Computed values

crystal  symmetry  system  functional  remark  result
gaseous InH2(NMe3)  -  name: dihydrido(trimethylamine)indium  binary-encounter-Bethe (BEB) theory on Hartree-Fock orbitals with an ωB97M-V threshold  not checked against measurements  ionization rate constant Kiz for Maxwellian electrons at Te = 2 eV 1.3e-15 m³/s; ionization rate constant Kiz for Maxwellian electrons at Te = 3 eV 6.2e-15 m³/s; ionization rate constant Kiz for Maxwellian electrons at Te = 5 eV 2.8e-14 m³/s; ionization rate constant Kiz for Maxwellian electrons at Te = 10 eV 1.2e-13 m³/s
neutral Sr atom interacting with a neutral Bi atom in vacuum  -  lowest-lying state found, classical elastic scattering, repulsive part of the interaction, Bi initially at rest, vs. Sr lab kinetic energy  scalar-relativistic r2SCAN  not checked against measurements  Sn(E = 142 eV) 353 eV Å²; Sn(E = 426 eV) 657 eV Å²; Sn(E = 1419 eV) 1220 eV Å²; Sn(E = 4258 eV) 2000 eV Å²
rutile TiO2 supercell (8 formula units) with 1 Sc and 1 V substituting for Ti atoms  -  most stable configuration found, fully relaxed cell, P1 symmetry, parent rutile axes a ≤ b, monodomain response at 0 K and fixed strain  DFT (LDA)  the same calculation in r2SCAN+rVV10 missed its lab check; the cell is polar, so this may be a frozen ferroelectric's response; undoped rutile TiO2 comes out much too soft  Tr(ε_static)/3 65.8; static dielectric tensor component εaa 58.1; static dielectric tensor component εbb 60.7; c-axis static dielectric constant 78.5
O diffusion from below toward the Si-terminated (111) facet of C54 TiSi2  -  axes a < b < c, 1.5 O atoms/nm², from its most stable site up to 2.15 Å deep to that on the surface  RPBE on rescaled rev-vdW-DF2 geometries  not checked against measurements; the clean surface is partly reconstructed  effective barrier for the overall process, ZPE not included 0.09 eV
4H-SiC  -  copper incorporated on the silicon sublattice (Cu_Si), 4H phase, Si h-site, charge q = 0, 3 unpaired spins, isotropic average  HSE06 (partly with r2SCAN force constants) + T-matrix and Boltzmann transport  the same calculation in r2SCAN missed its lab check; leaves out scattering by the defect's spin or reorientation; from a small supercell, whose images affect the defect strongly  critical defect density nc for a 10% loss of lattice thermal conductivity (LTC) at 300 K 2.4e+18 cm^-3; critical defect density nc for a 50% loss of lattice thermal conductivity (LTC) at 300 K 6.3e+19 cm^-3
am-InGaZnO4  -  O atom (bonded to 3 Ga; 3.10 Å from the defect) at interstitial H (charge -1; as H on metal; nearest metals Ga at 1.8 Å, In at 2.0 Å, Ga at 2.9 Å, In at 2.9 Å and In at 3.0 Å)  LAK on r2SCAN geometries  such values missed their lab check; a learned potential made the glass; usually not the lowest form at this charge  ¹⁷O NMR quadrupolar coupling parameter C_Q 3.50 MHz
aniline adsorbed on fluorinated monoclinic HfO2(001), with 7.6 bridging F per nm²  -  coverage 0.95 per nm², intact  rev-vdW-DF2//r2SCAN+rVV10  not checked against measurements; one of several forms of this termination; the surface is metastable, as it has a lower form  adsorption energy E_ads (negative = exothermic) -1.40 eV
wurtzite BeO  -  interstitial molybdenum (Mo_i)  DFT (r2SCAN)  the spin is unsure; a lower state may be missing  number of singly occupied orbitals in the +3 charge state 3; number of singly occupied orbitals in the +2 charge state 2; number of singly occupied orbitals in the +1 charge state 1; number of singly occupied orbitals in the 0 charge state 0.0; number of singly occupied orbitals in the -4 charge state 0.0; m_loc(Mo), q = +3, PAW-sphere projection 2.37 μB
clean (100)-oriented TiN surface  -  C atom (in C8H10O2Ru; bonded to 2 H, C and Ru; one of 2 alike) of the adsorbed product of the step Ru(dmbd)(CO)3 → Ru(dmbd)(CO)2* + CO* (dmbd = 2,3-dimethylbutadiene), adsorbed at an areal density of 0.86/nm²  r2SCAN+rVV10  the product may have lower forms  length of the C–H bond 1.08 Å; d(C–C) 1.42 Å; length of the C–Ru bond 2.28 Å; height along the surface normal, measured from the adsorbate-free slab's topmost heavy atom 5.0 Å
zinc-blende SiGe  F-43m  Rh on Si's site, an ordered alloy, net spin 0 μB at charge +1 and 1 μB at charge 0  HSE06 + one-dimensional multiphonon theory  the same atoms are lower as another defect; from an extrapolated curve; other routes probably dominate; such values missed their lab check badly, and real capture can be far faster  hole capture cross-section σp at 150 K via direct multiphonon emission, defect charge q = 0 before capture 1.9e-19 cm²; hole capture cross-section σp at 450 K via direct multiphonon emission, defect charge q = 0 before capture 1.5e-16 cm²; hole capture coefficient Cp at 300 K by direct multiphonon capture, initial charge state 0 3.3e-10 cm³/s; apparent activation energy Eσ for hole capture at charge 0, from the cross-section near 300 K 0.15 eV
single Rh atom adsorbed on clean orthorhombic NiSi(010) (Pnma axes, b shortest)  -  -  rev-vdW-DF2  the same calculation in r2SCAN+rVV10 missed its lab check on barriers; probably depends on the cell's size; the thin slab distorts; the surface is metastable, as it has a lower form  minimum activation energy for surface diffusion by hopping 1.222 eV
HfO2 in the monoclinic P21/c phase, Al substituting on 12.5% of cation sites and F on 6.25% of anion sites  -  fully relaxed, single Hf28Al4O60F4 SQS  DFT (PBEsol)  not checked against measurements; a more distorted form of the stress-free polar phase is lower  relative energy with respect to the ferroelectric Pca2_1 phase -65.9 meV per formula unit
tBuOH adsorbed on α-cristobalite SiO2(101) with 2.4 OSiMe3 and 2.4 OH per nm²  -  coverage 0.61 per nm², intact  r2SCAN+rVV10  not checked against measurements; distant slab atoms move, so it may depend on the cell's size; one of several forms of this termination  adsorption energy E_ads (negative = exothermic) -0.68 eV
H-covered Pt(111) at a coverage of 5.0 H atoms/nm², starting from the clean surface  -  removal of one surface atom as PtH(g), 0.80 nm² slab cell  RPBE//r2SCAN+rVV10  not checked against measurements; an upper bound; r2SCAN+rVV10's magnetism here may be an artefact  lowest removal energy found among the sites, with any ligands supplied by the surface 4.79 eV
CH3O-covered Ru/Si-terminated RuSi(110) in the CsCl structure  -  slab cell with a surface area of 0.97 nm²  RPBE//rev-vdW-DF2  not checked against measurements  coverage-dependent average formation energy per adsorbate, θ = 1.0 nm⁻², relative to CH4, H2O and H2 in the gas phase 1.17 eV; coverage-dependent average formation energy per adsorbate, θ = 2.1 nm⁻², relative to CH4, H2O and H2 in the gas phase 1.34 eV; coverage-dependent average formation energy per adsorbate, θ = 4.1 nm⁻², relative to CH4, H2O and H2 in the gas phase 1.37 eV; coverage-dependent average formation energy per adsorbate, θ = 5.1 nm⁻², relative to CH4, H2O and H2 in the gas phase 1.43 eV; coverage-dependent average formation energy per adsorbate, θ = 6.2 nm⁻², relative to CH4, H2O and H2 in the gas phase 1.44 eV; coverage-dependent average formation energy per adsorbate, θ = 8.2 nm⁻², relative to CH4, H2O and H2 in the gas phase 1.57 eV
the gas-phase dissociative electron attachment e⁻ + Si(CH2tBu)F3 → Si(CH2tBu)F2 + F⁻  -  -  B2GP-PLYP-D3(BJ)//ωB97X-D3(BJ)  not checked against measurements  thermochemical reaction threshold ΔE(0 K) 3.60 eV
neutral Rb atom interacting with a neutral Cs atom in vacuum  -  lowest-energy electronic solution found  scalar-relativistic r2SCAN  -  E_HOMO at R = 2.4 Å -2.58 eV; E_HOMO at R = 2.6 Å -2.58 eV; E_HOMO at R = 2.8 Å -2.57 eV; E_HOMO at R = 3 Å -2.56 eV; E_HOMO at R = 3.25 Å -2.54 eV; E_HOMO at R = 3.5 Å -2.49 eV
H-covered Ru(0001) (θ = 1 ML, fcc sites)  -  surface Ru atom (bonded to 2 H and 9 Ru; level with the adsorbate-free surface's top heavy atom; one of 3 alike) beside reacted (3-aminopropyl)triethoxysilane (turned into C9H24NO3Si (with H from the slab, with no bond to the surface)), adsorbed at an areal density of 0.63/nm²  r2SCAN+rVV10  other products may be lower  smallest bond length d(Ru–H) 1.87 Å; maximum Ru–H bond length 1.88 Å; d_min(Ru–Ru) 2.60 Å; longest Ru–Ru bond length 2.72 Å
non-crystalline In–Ga–Zn oxide with [In]:[Ga]:[Zn] = 1:2:1  -  O atom (bonded to 3 In; to 4 In without the defect; 3.33 Å from the defect) at an O vacancy (charge 0; the missing O was bonded to 3 In and 1 Ga; nearest metals In at 1.3 Å, Ga at 2.0 Å, In at 2.4 Å, In at 2.5 Å and Zn at 3.1 Å)  LAK on r2SCAN geometries  such values missed their lab check; a learned potential made the glass  ¹⁷O NMR quadrupolar coupling parameter C_Q 4.34 MHz
SbO⁻ + F dissociation channel of electron attachment to an isolated SbOF molecule  -  -  ωB97M-V//ωB97X-D3(BJ)  not checked against measurements  thermochemical reaction threshold ΔE(0 K) 3.14 eV
the gas-phase dissociative electron attachment e⁻ + RuH(CO)3 → Ru(CO)3 + H⁻  -  -  ωB97M-V//ωB97X-D3(BJ)  not checked against measurements  thermochemical reaction threshold ΔE(0 K) 2.02 eV
the gas-phase reaction GeMe3(SH) → GeMe3 + SH  -  -  PBE0-D3(BJ)  -  reactant Ge-S distance to the leaving group 2.242 Å; total Wiberg-Mayer bond order to the leaving ligand 0.92; k_rel (relaxed force constant) of the bond undergoing dissociation 198 N/m; QTAIM charge of the leaving ligand in the reactant -0.48 e; ΔE_elec for dissociation into unrelaxed fragments 357 kJ/mol
amorphous In-Ga mixed oxide with a molar In-to-Ga ratio of 2:1  -  O atom (bonded to 1 In and 2 Ga; 3.33 Å from the defect) at interstitial H (charge -1; as a hydroxyl; nearest metals In at 2.4 Å, In at 2.6 Å, In at 2.7 Å, In at 2.8 Å and Ga at 3.1 Å)  HSE06 on r2SCAN geometries  such values missed their lab check; a learned potential made the glass; metals trap two of the electrons, and in HSE06 such forms are almost never as stable as charge +1  ¹⁷O NMR quadrupolar coupling parameter C_Q 5.07 MHz
the gas-phase ligand exchange SiHCl3 + Al(CH3)3 → SiHCl2CH3 + Al(CH3)2Cl  -  -  ωB97X-D3(BJ)  -  Si–C internuclear separation for the new bond in the first-listed product 1.85 Å; Mayer bond index for the Si-C bond formed in the first product 1.15; Hirshfeld partial charge on the Si atom of the first product 0.36 e; length of the newly formed Al–Cl bond in the second product 2.11 Å; Mayer bond order of the new Al-Cl bond in the second product 1.14; Hirshfeld charge at the Al center of the second product 0.58 e